We ran r2SCAN+D3(BJ) on Ba₂IrCu (R3m) (at 2 GPa) and found that its atomic volume is 31.5 Å^3/atom.

We ran PBEsol+D3(BJ) on ordered Cs₁.₅K₀.₅AuP (Pm) and found that its atomic volume is 29.7 Å^3/atom.

We ran PET-OMAD-S (machine-learned potential) on ordered In₀.₄Al₀.₆P (I4̄m2) and found that its atomic volume is 22.3 Å^3/atom.

When ordered GaP₀.₅As₀.₅ (Pmc2₁) is calculated with GAM, the atomic volume is 22.7 Å^3/atom.